{"compound": "orthorhombic K2CmF6", "space_group": "Immm", "method": "DFT-r2SCAN", "Vzz(K) [×10²¹ V/m²]": -0.89, "EFG asymmetry parameter η at the K site": 0.19, "absolute value of eQV_zz/h at the potassium nucleus [MHz]": 1.30, "highest nuclear quadrupole resonance frequency of potassium [MHz]": 0.655}